## manganese iron sulfide MnFe₂S₄ in #227
r2SCAN results
D_calc: 3.82 g cm⁻³
signed distance to the hull of all other phases (positive above): 56 meV/atom
cohesive energy: 4.14 eV/atom
total density of states (TDOS) at EF: 0.10 per eV per atom

## GdTaO4 in P2/c
r2SCAN results
D_calc: 8.81 g cm⁻³
signed distance to the hull of all other phases (positive above): -63 meV/atom
cohesive energy: 7.40 eV/atom

## intermetallic La₂MgAl₂ in #127, non-spin-polarized
r2SCAN results
D_calc: 4.18 g cm⁻³
cohesive energy: 3.67 eV/atom
total density of states (TDOS) at EF: 1.108 per eV per atom

## nickel chromium fluoride Ni₂CrF₆ in #136
r²SCAN+U results
D_calc: 4.50 g cm⁻³
signed distance to the hull of all other phases (positive above): 97 meV/atom

## alpha-BeH2 in Ibam
r2SCAN results
D_calc: 0.78 g cm⁻³
signed distance to the hull of all other phases (positive above): -90 meV/atom
cohesive energy: 2.91 eV/atom
expt.: BeH2 (amorphous): density 0.65 g/cm³ (298 K)

## intermetallic TaIr₃ in #223
PBE results
D_calc: 19.88 g cm⁻³
signed distance to the hull of all other phases (positive above): 604 meV/atom
cohesive energy: 7.62 eV/atom
total density of states (TDOS) at EF: 1.61 per eV per atom
expt.: TaIr3 (Pm-3m): density 20.6 g/cm³ (approximate)

## MoN₈Si₄W in #187
r²SCAN+rVV10 results
D_calc: 5.81 g cm⁻³
signed distance to the hull of all other phases (positive above): -3 meV/atom
cohesive energy: 6.31 eV/atom

## nickel iridium hydride Ni₃IrH in #221
r2SCAN results
D_calc: 12.80 g cm⁻³
cohesive energy: 4.58 eV/atom
total density of states (TDOS) at EF: 1.00 per eV per atom

## LaGe2 in P-3m1
PBE results
D_calc: 6.46 g cm⁻³
signed distance to the hull of all other phases (positive above): 40 meV/atom
cohesive energy: 4.55 eV/atom
total density of states (TDOS) at EF: 0.70 per eV per atom
expt.: LaGe2 (α-ThSi2 type, I41/amd): density 7.059 g/cm³ (pycnometric)

## BaBrO₃U in #107
r²SCAN+rVV10 results
D_calc: 6.56 g cm⁻³
signed distance to the hull of all other phases (positive above): 188 meV/atom
cohesive energy: 6.17 eV/atom

## BaAu2Te2 in Pnma
r²SCAN+rVV10 results
D_calc: 9.06 g cm⁻³
signed distance to the hull of all other phases (positive above): 49 meV/atom
cohesive energy: 3.80 eV/atom

## lutetium ruthenium boride LuRuB₂ in #62
r2SCAN results
D_calc: 10.42 g cm⁻³
signed distance to the hull of all other phases (positive above): -13 meV/atom
cohesive energy: 6.46 eV/atom
total density of states (TDOS) at EF: 0.58 per eV per atom

## yttrium gold hydride YAuH₂ in #156
PBE results
D_calc: 8.20 g cm⁻³
signed distance to the hull of all other phases (positive above): 166 meV/atom
cohesive energy: 3.43 eV/atom
total density of states (TDOS) at EF: 0.04 per eV per atom

## EuZnPF in P4/nmm
r2SCAN results
D_calc: 6.33 g cm⁻³
signed distance to the hull of all other phases (positive above): -5 meV/atom
cohesive energy: 4.06 eV/atom

## Cs₃NiO₆ in #2
r²SCAN+U results
D_calc: 3.87 g cm⁻³
signed distance to the hull of all other phases (positive above): 16 meV/atom

## AsIr₂SbTe₂ in #4
r2SCAN results
D_calc: 10.93 g cm⁻³

## Co4N in P-3m1
r2SCAN results
D_calc: 8.44 g cm⁻³
signed distance to the hull of all other phases (positive above): 221 meV/atom
cohesive energy: 4.53 eV/atom
total density of states (TDOS) at EF: 0.49 per eV per atom

## chromium vanadium sulfide Cr₃VS₄ in #2
r2SCAN results
D_calc: 4.30 g cm⁻³
cohesive energy: 4.33 eV/atom
total density of states (TDOS) at EF: 0.281 per eV per atom

## intermetallic Li₂Ni₃Cu₃ in #155
r2SCAN results
D_calc: 7.11 g cm⁻³
signed distance to the hull of all other phases (positive above): 59 meV/atom
cohesive energy: 3.54 eV/atom
total density of states (TDOS) at EF: 0.56 per eV per atom

## cesium copper phosphide Cs₃Cu₃P₂ in #166
r2SCAN results
D_calc: 4.68 g cm⁻³
signed distance to the hull of all other phases (positive above): -37 meV/atom
cohesive energy: 2.95 eV/atom

## Ac₂BaO₈Si₂ in #166
r2SCAN results
D_calc: 7.08 g cm⁻³
cohesive energy: 6.62 eV/atom

## thallium magnesium zinc fluoride Tl₂MgZnF₆ in #123
r2SCAN results
D_calc: 7.38 g cm⁻³
signed distance to the hull of all other phases (positive above): 1 meV/atom
cohesive energy: 3.97 eV/atom

## BaP₂PbSe₆ in #7
r²SCAN+rVV10 results
D_calc: 5.32 g cm⁻³
signed distance to the hull of all other phases (positive above): 7 meV/atom
cohesive energy: 3.67 eV/atom

## antimony orthophosphate (SbPO₄) in #11
r2SCAN results
D_calc: 4.29 g cm⁻³
signed distance to the hull of all other phases (positive above): -71 meV/atom
cohesive energy: 4.91 eV/atom
expt.: density 4.45 g/cm³ (X-ray density)

## titanium niobium bromide TiNb₂Br₆ in #1
r²SCAN+D4 results
D_calc: 5.05 g cm⁻³
signed distance to the hull of all other phases (positive above): 32 meV/atom

## nickel hafnium telluride Ni₂HfTe₂ in #166
r2SCAN results
D_calc: 8.22 g cm⁻³
cohesive energy: 4.55 eV/atom
total density of states (TDOS) at EF: 0.205 per eV per atom

## boron monoselenide (BSe) in #194
r2SCAN results
D_calc: 4.35 g cm⁻³
cohesive energy: 4.56 eV/atom

## I₂La₂Sb in #164
r²SCAN+rVV10 results
D_calc: 5.52 g cm⁻³
signed distance to the hull of all other phases (positive above): -45 meV/atom
cohesive energy: 4.48 eV/atom
total density of states (TDOS) at EF: 0.36 per eV per atom

## rubidium silver gold phosphide Rb₃Ag₂AuP₂ in #12
r2SCAN results
D_calc: 5.27 g cm⁻³
cohesive energy: 2.74 eV/atom

## thallium cadmium tin selenide Tl₂CdSnSe₄ in #125
r²SCAN+rVV10 results
D_calc: 7.13 g cm⁻³
signed distance to the hull of all other phases (positive above): 11 meV/atom
cohesive energy: 3.09 eV/atom
expt.: Tl2CdSnSe4 (α, tetragonal, I-42m): density 7.144 g/cm³ (calculated from X-ray lattice parameters)

## silver barium neodymium telluride AgBaNdTe₃ in #63
PBE results
D_calc: 6.26 g cm⁻³
signed distance to the hull of all other phases (positive above): -44 meV/atom

## sodium rhodium hydride NaRhH₆ in #38
r2SCAN results
D_calc: 2.88 g cm⁻³
signed distance to the hull of all other phases (positive above): 134 meV/atom
cohesive energy: 2.64 eV/atom